Computed values

Calculations on CH2C(CH)O* + O* → CH2C(C)O* + OH* on Rh(111) with harmonic transition-state theory on optB88-vdW//rev-vdW-DF2 (remark: the same calculation in rev-vdW-DF2 missed its lab check on barriers) yield a log10 of the forward rate coefficient in s⁻¹ per surface site at 200 °C, for unit coverages of the reactants of -0.1, a log10 of the forward rate coefficient in s⁻¹ per surface site at 300 °C, for unit coverages of the reactants of 2.2, a log10 of the forward rate coefficient in s⁻¹ per surface site at 400 °C, for unit coverages of the reactants of 3.9 and a log10 k_b (s⁻¹ per site, unit coverages) at 300 °C of 4.0. With harmonic transition-state theory on r2SCAN+rVV10//rev-vdW-DF2, we obtain for CH3CH2CHCH2* → CH3CHCHCH2* + H* on Ru(10-15) (remark: the same calculation in rev-vdW-DF2 missed its lab check on barriers) a base-10 logarithm of the forward reaction rate constant in s⁻¹ at 200 °C of 12.2, a base-10 logarithm of the forward reaction rate constant in s⁻¹ at 300 °C of 12.4, a base-10 logarithm of the forward reaction rate constant in s⁻¹ at 400 °C of 12.6, a log10 k_b (s⁻¹ per site, unit coverages) at 300 °C of 5.8 and a common logarithm of the reaction probability per molecule striking the surface from the gas at 300 °C of 0.0. Calculations on the reaction BH3* + F* → BH2* + HF* on Ir(111) precovered with 7.8 F per nm² (1.03 nm² cell) with harmonic transition-state theory on r2SCAN+rVV10//rev-vdW-DF2 (remark: the same calculation in rev-vdW-DF2 missed its lab check on clean surfaces' barriers; may be too fast, as any rise to the separated fragments isn't counted) yield a log10 of the forward rate coefficient in s⁻¹ per surface site at 200 °C, for unit coverages of the reactants of 7.0, a log10 of the forward rate coefficient in s⁻¹ per surface site at 300 °C, for unit coverages of the reactants of 8.1 and a log10 of the forward rate coefficient in s⁻¹ per surface site at 400 °C, for unit coverages of the reactants of 8.9. Calculations on the Langmuir–Hinshelwood reaction between Ti(CH3)2* and H* giving Ti(CH3)* and CH4* on Si-terminated TiSi(210) (axis convention b < c < a) with harmonic transition-state theory on rev-vdW-DF2 (remark: this method missed its lab check on barriers; the saddle is only one stage's, and another may be higher; a lower minimum lies just before the saddle; DFT didn't follow the whole path) yield a log10 of the forward rate coefficient in s⁻¹ per surface site at 200 °C, for unit coverages of the reactants of 5.3, a log10 of the forward rate coefficient in s⁻¹ per surface site at 300 °C, for unit coverages of the reactants of 6.7 and a log10 of the forward rate coefficient in s⁻¹ per surface site at 400 °C, for unit coverages of the reactants of 7.6. Calculations on splitting of chemisorbed CH3CH2CH2C into adsorbed CH3CH2CHC and a hydrogen adatom on Si-terminated CoSi2(111) with harmonic transition-state theory on rev-vdW-DF2 (remark: this method missed its lab check on barriers) yield a base-10 logarithm of the forward reaction rate constant in s⁻¹ at 200 °C of 6.3, a base-10 logarithm of the forward reaction rate constant in s⁻¹ at 300 °C of 7.5, a base-10 logarithm of the forward reaction rate constant in s⁻¹ at 400 °C of 8.4 and a log10 k_b (s⁻¹ per site, unit coverages) at 300 °C of 5.3. With harmonic transition-state theory on r2SCAN+rVV10//rev-vdW-DF2, we obtain for CoH(PF3)2* dissociation to Co(PF3)2* + H* on the CoAl(110) surface exposing both Al and Co (remark: the same calculation in rev-vdW-DF2 missed its lab check on barriers; the saddle has no imaginary mode on a rigid slab; the slab's lower magnetic state isn't used) a base-10 logarithm of the forward reaction rate constant in s⁻¹ at 200 °C of 10.7, a base-10 logarithm of the forward reaction rate constant in s⁻¹ at 300 °C of 11.0, a base-10 logarithm of the forward reaction rate constant in s⁻¹ at 400 °C of 11.2 and a log10 k_b (s⁻¹ per site, unit coverages) at 300 °C of 8.8. With harmonic transition-state theory on rev-vdW-DF2, we obtain for the reaction Ni(EtCp)* + H* → Ni* + EtCpH* on Al/Ni-terminated NiAl(110) (EtCpH: 1-ethylcyclopentadiene) (remark: this method missed its lab check on barriers; only an estimate, as no saddle converged) a log10 of the forward rate coefficient in s⁻¹ per surface site at 200 °C, for unit coverages of the reactants of -10.4, a log10 of the forward rate coefficient in s⁻¹ per surface site at 300 °C, for unit coverages of the reactants of -6.4, a log10 of the forward rate coefficient in s⁻¹ per surface site at 400 °C, for unit coverages of the reactants of -3.6 and a log10 k_b (s⁻¹ per site, unit coverages) at 300 °C of 8.8. Calculations on the reaction Ti(CH3)CpCl2* → TiCpCl2* + CH3* on Al-terminated Al3Ti(110) with harmonic transition-state theory on RPBE//rev-vdW-DF2 (remark: the barrier may be far too high, as the path may not begin at the reactant's lowest pose; only an estimate, as no saddle converged) yield a base-10 logarithm of the forward reaction rate constant in s⁻¹ at 200 °C of 8.2, a base-10 logarithm of the forward reaction rate constant in s⁻¹ at 300 °C of 9.0, a base-10 logarithm of the forward reaction rate constant in s⁻¹ at 400 °C of 9.5 and a log10 k_b (s⁻¹ per site, unit coverages) at 300 °C of -1.1. With harmonic transition-state theory on rev-vdW-DF2, we obtain for SiH3SiH* dissociation to SiH3* + SiH* on Si-terminated WSi2(112) (tetragonal phase) (remark: this method missed its lab check on barriers) a base-10 logarithm of the forward reaction rate constant in s⁻¹ at 200 °C of 6.2, a base-10 logarithm of the forward reaction rate constant in s⁻¹ at 300 °C of 7.4, a base-10 logarithm of the forward reaction rate constant in s⁻¹ at 400 °C of 8.1 and a log10 k_b (s⁻¹ per site, unit coverages) at 300 °C of 4.8. With harmonic transition-state theory on r2SCAN+rVV10//rev-vdW-DF2, we obtain for the decomposition SiCl2N(CH3)2* → SiClN(CH3)2* + Cl* over Ni-terminated δ-Ni2Si(100), indexed with b < a < c (remark: the same calculation in rev-vdW-DF2 missed its lab check on barriers) a base-10 logarithm of the forward reaction rate constant in s⁻¹ at 200 °C of 11.3, a base-10 logarithm of the forward reaction rate constant in s⁻¹ at 300 °C of 11.5, a base-10 logarithm of the forward reaction rate constant in s⁻¹ at 400 °C of 11.7 and a log10 k_b (s⁻¹ per site, unit coverages) at 300 °C of 9.0. Calculations on SiH2* → SiH* + H* on Co(0001) with harmonic transition-state theory on r2SCAN+rVV10//rev-vdW-DF2 (remark: the same calculation in rev-vdW-DF2 missed its lab check on barriers; no saddle was found on the path) yield a base-10 logarithm of the forward reaction rate constant in s⁻¹ at 200 °C of 9.2, a base-10 logarithm of the forward reaction rate constant in s⁻¹ at 300 °C of 10.1, a base-10 logarithm of the forward reaction rate constant in s⁻¹ at 400 °C of 10.7 and a log10 k_b (s⁻¹ per site, unit coverages) at 300 °C of 8.6. Calculations on the reaction (Cp)* → cyclo[CCHCHCHCH]* + H* on Mo(110) with harmonic transition-state theory on rev-vdW-DF2 (remark: this method missed its lab check on barriers) yield a base-10 logarithm of the forward reaction rate constant in s⁻¹ at 200 °C of 6.2, a base-10 logarithm of the forward reaction rate constant in s⁻¹ at 300 °C of 7.3, a base-10 logarithm of the forward reaction rate constant in s⁻¹ at 400 °C of 8.2 and a log10 k_b (s⁻¹ per site, unit coverages) at 300 °C of 3.9. Calculations on the reaction CH2NCH* → CH2NC* + H* on N-terminated ε-TaN(10-11) with harmonic transition-state theory on optB88-vdW//rev-vdW-DF2 (remark: the same calculation in rev-vdW-DF2 missed its lab check on barriers; the barrier may be too low, as DFT didn't follow the whole path) yield a base-10 logarithm of the forward reaction rate constant in s⁻¹ at 200 °C of 1.6, a base-10 logarithm of the forward reaction rate constant in s⁻¹ at 300 °C of 3.6, a base-10 logarithm of the forward reaction rate constant in s⁻¹ at 400 °C of 5.1 and a log10 k_b (s⁻¹ per site, unit coverages) at 300 °C of 4.4. With harmonic transition-state theory on optB88-vdW//rev-vdW-DF2, we obtain for the formation of MoO2Br2* and NH2* from MoO2(NH2)Br2* on the Mo/N-terminated (001) facet of β-phase Mo2N (remark: the same calculation in rev-vdW-DF2 missed its lab check on barriers; further bonds break past the saddle) a base-10 logarithm of the forward reaction rate constant in s⁻¹ at 200 °C of 7.0, a base-10 logarithm of the forward reaction rate constant in s⁻¹ at 300 °C of 8.1, a base-10 logarithm of the forward reaction rate constant in s⁻¹ at 400 °C of 8.8 and a log10 k_b (s⁻¹ per site, unit coverages) at 300 °C of 2.7. Calculations on the surface reaction HCN* → CH* + N* on the Al-terminated γ-TiAl(110) surface with harmonic transition-state theory on optB88-vdW//rev-vdW-DF2 (remark: the same calculation in rev-vdW-DF2 missed its lab check on barriers) yield a base-10 logarithm of the forward reaction rate constant in s⁻¹ at 200 °C of 7.6, a base-10 logarithm of the forward reaction rate constant in s⁻¹ at 300 °C of 8.6, a base-10 logarithm of the forward reaction rate constant in s⁻¹ at 400 °C of 9.3, a log10 k_b (s⁻¹ per site, unit coverages) at 300 °C of -3.4 and a common logarithm of the reaction probability per molecule striking the surface from the gas at 300 °C of 0.0. Calculations on the reaction SiHCl2* → SiCl2* + H* on Si-terminated hexagonal MoSi2(10-11) with harmonic transition-state theory on optB88-vdW//rev-vdW-DF2 (remark: the same calculation in rev-vdW-DF2 missed its lab check on barriers; the saddle is mainly another motion than the bond's breaking) yield a base-10 logarithm of the forward reaction rate constant in s⁻¹ at 200 °C of 12.1, a base-10 logarithm of the forward reaction rate constant in s⁻¹ at 300 °C of 12.1, a base-10 logarithm of the forward reaction rate constant in s⁻¹ at 400 °C of 12.1 and a log10 k_b (s⁻¹ per site, unit coverages) at 300 °C of 5.8. Calculations on the reaction CHCHC* → CHC* + CH* on Si/Ti-terminated C54-TiSi2(131) (axes a < b < c) with harmonic transition-state theory on rev-vdW-DF2 (remark: this method missed its lab check on barriers) yield a base-10 logarithm of the forward reaction rate constant in s⁻¹ at 200 °C of 1.4, a base-10 logarithm of the forward reaction rate constant in s⁻¹ at 300 °C of 3.5, a base-10 logarithm of the forward reaction rate constant in s⁻¹ at 400 °C of 4.9 and a log10 k_b (s⁻¹ per site, unit coverages) at 300 °C of 4.0. Calculations on the reaction OC(O)CC(O)CFO* → OC(O)CC(O)CO* + F* on Cu(111) with harmonic transition-state theory on optB88-vdW//rev-vdW-DF2 (remark: the same calculation in rev-vdW-DF2 missed its lab check on barriers; a lower path, on which other bonds change too, may exist) yield a base-10 logarithm of the forward reaction rate constant in s⁻¹ at 200 °C of 1.7, a base-10 logarithm of the forward reaction rate constant in s⁻¹ at 300 °C of 3.8, a base-10 logarithm of the forward reaction rate constant in s⁻¹ at 400 °C of 5.3 and a log10 k_b (s⁻¹ per site, unit coverages) at 300 °C of 6.8. With harmonic transition-state theory on RPBE//rev-vdW-DF2, we obtain for the reaction acac* + H2O* → Hacac* + OH* on Pt(111) (Hacac: acetylacetone (enol), acac: acetylacetonate) a log10 of the forward rate coefficient in s⁻¹ per surface site at 200 °C, for unit coverages of the reactants of 5.5, a log10 of the forward rate coefficient in s⁻¹ per surface site at 300 °C, for unit coverages of the reactants of 6.5 and a log10 of the forward rate coefficient in s⁻¹ per surface site at 400 °C, for unit coverages of the reactants of 7.2. Calculations on the reaction Al(C2H5)(acac)* → Al(acac)* + C2H5* on Al/Ir-terminated IrAl(110) (acac: acetylacetonate) with harmonic transition-state theory on rev-vdW-DF2 (remark: this method missed its lab check on barriers) yield a base-10 logarithm of the forward reaction rate constant in s⁻¹ at 200 °C of 5.4, a base-10 logarithm of the forward reaction rate constant in s⁻¹ at 300 °C of 7.1, a base-10 logarithm of the forward reaction rate constant in s⁻¹ at 400 °C of 8.3 and a log10 k_b (s⁻¹ per site, unit coverages) at 300 °C of 6.1. With harmonic transition-state theory on rev-vdW-DF2, we obtain for the reaction Ni(iPr-dad)* → Ni(CH3CH(CH3)NCHCNCH(CH3)CH3)* + H* on Si-terminated NiSi2(111) (iPr-dad: 1,4-diisopropyl-1,4-diazabutadiene) (remark: this method missed its lab check on barriers) a base-10 logarithm of the forward reaction rate constant in s⁻¹ at 200 °C of 3.7, a base-10 logarithm of the forward reaction rate constant in s⁻¹ at 300 °C of 5.5, a base-10 logarithm of the forward reaction rate constant in s⁻¹ at 400 °C of 6.7 and a log10 k_b (s⁻¹ per site, unit coverages) at 300 °C of 7.5. With harmonic transition-state theory on RPBE//rev-vdW-DF2, we obtain for SiH3SiH2* dissociation into SiH3* and SiH2* on the Ni/Si-terminated NiSi(111) surface (remark: the saddle has no imaginary mode on a rigid slab; an earlier saddle may be higher) a base-10 logarithm of the forward reaction rate constant in s⁻¹ at 200 °C of 8.5, a base-10 logarithm of the forward reaction rate constant in s⁻¹ at 300 °C of 9.0, a base-10 logarithm of the forward reaction rate constant in s⁻¹ at 400 °C of 9.4 and a log10 k_b (s⁻¹ per site, unit coverages) at 300 °C of 4.7. With harmonic transition-state theory on r2SCAN+rVV10//rev-vdW-DF2, we obtain for Al(CH3)F2* dissociation into AlF2* and CH3* on W(110) (remark: the same calculation in rev-vdW-DF2 missed its lab check on barriers; no saddle, as the path falls straight to the products) a base-10 logarithm of the forward reaction rate constant in s⁻¹ at 200 °C of 13.0, a base-10 logarithm of the forward reaction rate constant in s⁻¹ at 300 °C of 13.1, a base-10 logarithm of the forward reaction rate constant in s⁻¹ at 400 °C of 13.1, a log10 k_b (s⁻¹ per site, unit coverages) at 300 °C of 9.0 and a common logarithm of the reaction probability per molecule striking the surface from the gas at 300 °C of 0.0. With harmonic transition-state theory on RPBE//rev-vdW-DF2, we obtain for the breakup of the adsorbed acetylacetonate complex Al(CH3CH(CH2)CH3)(acac) into the adsorbates Al(acac) and CH3CH(CH2)CH3 on aluminum/rhodium-terminated RhAl(110) (acac: acetylacetonate) a base-10 logarithm of the forward reaction rate constant in s⁻¹ at 200 °C of 12.3, a base-10 logarithm of the forward reaction rate constant in s⁻¹ at 300 °C of 12.7, a base-10 logarithm of the forward reaction rate constant in s⁻¹ at 400 °C of 13.1 and a log10 k_b (s⁻¹ per site, unit coverages) at 300 °C of 4.7.